First-principles data

MACE-MPA-0 (machine-learned potential) predicts that Pb8Se7Te (space group C2/m, no. 12) (+1% equibiaxial strain in (100)) has an E_strained − E_unstrained of 1.123 meV per atom and a ⟨σ∥⟩ (tension positive) of 0.580 GPa.
rigid-ion Morse (force field) predicts that Mg2GeSiO6 (space group R3, no. 146) (-0.5% equibiaxial strain in (0001)) has an E_strained − E_unstrained of 0.746 meV per atom and a ⟨σ∥⟩ (tension positive) of -2.523 GPa.
MACE-MPA-0 (machine-learned potential) predicts that VMoN2 (space group P-3m1, no. 164) (+1.2% equibiaxial strain in (0001)) has an E_strained − E_unstrained of 4.739 meV per atom and a ⟨σ∥⟩ (tension positive) of 6.465 GPa.
DFT-PBEsol gives Ta2Nb4AsP5 (space group Imm2, no. 44) (ε_[001] = +2%, uniaxial) an E_strained − E_unstrained of 3.564 meV per atom and a σ_uniaxial (tensile > 0) of 3.704 GPa.
PET-OMat-S (machine-learned potential) gives MgZn3O4 (space group R3m, no. 160) (ε_[1-100] = +1%, uniaxial) an E_strained − E_unstrained of 0.479 meV per atom and a σ_uniaxial (tensile > 0) of 1.249 GPa.
MACE-MPA-0 (machine-learned potential) gives Hf2Zr2C3N (space group R3m) (+0.75% uniaxial strain along [0001]) an E_strained − E_unstrained of 0.978 meV per atom and a σ_uniaxial (tensile > 0) of 3.302 GPa.
MACE-MPA-0 (machine-learned potential) gives ReTcB4 (space group C2/m, no. 12) (-1.5% equibiaxial strain in (001)) an E_strained − E_unstrained of 8.954 meV per atom and a ⟨σ∥⟩ (tension positive) of -10.99 GPa.
DFT (LDA) predicts that an ultrathin sheet of MoWTe4 (biaxially strained in plane by +1.5%) has an E_strained − E_unstrained of 5.351 meV per atom and a mean in-plane stress (σxx + σyy)/2 (negative in compression) of 1.648 N/m.
MACE-MPA-0 (machine-learned potential) predicts that B3As2Sb (space group P3m1) (-0.8% uniaxial strain along [0001]) has an E_strained − E_unstrained of 0.679 meV per atom and a σ_uniaxial (tensile > 0) of -1.747 GPa.
SevenNet-0 (machine-learned potential) predicts that stannite-type Cu2CoSiS4 (+0.8% equibiaxial strain in (001)) has an E_strained − E_unstrained of 0.393 meV per atom and a ⟨σ∥⟩ (tension positive) of 0.453 GPa.
DFT-PBEsol gives In2PAs (space group P-4m2, no. 115) (+1% equibiaxial strain in (001)) an E_strained − E_unstrained of 1.113 meV per atom and a ⟨σ∥⟩ (tension positive) of 0.769 GPa.
PET-OMAD-S (machine-learned potential) gives InScO3 (space group C2/m, no. 12) (+3% equibiaxial strain in (010)) an E_strained − E_unstrained of 19.12 meV per atom and a ⟨σ∥⟩ (tension positive) of 7.931 GPa.
DFT-PBE predicts that YInSc5N7 (space group Cm) (+2% biaxial strain in the (001) plane, other dimensions held) has an E_strained − E_unstrained of 12.78 meV per atom and a ⟨σ∥⟩ (tension positive) of 7.949 GPa.
PET-MAD-S 1.6 (machine-learned potential) predicts that polar orthorhombic hafnia (space group Pca2_1, no. 29) (shear strain of +1.5% between the [100] and [010] directions) has an E_strained − E_unstrained of 1.026 meV per atom and a shear stress of 1.989 GPa.
MACE-MPA-0 (machine-learned potential) predicts that CoNi3Si8 (space group Cmmm, no. 65) (+1% equibiaxial strain in (001)) has an E_strained − E_unstrained of 2.122 meV per atom and a ⟨σ∥⟩ (tension positive) of 2.482 GPa.
PET-OMAD-S (machine-learned potential) predicts that Mg2GaVP4 (space group I-4, no. 82) (under biaxial strain of +2% in the (100) plane, other dimensions fixed) has an E_strained − E_unstrained of 7.506 meV per atom and a ⟨σ∥⟩ (tension positive) of 2.641 GPa.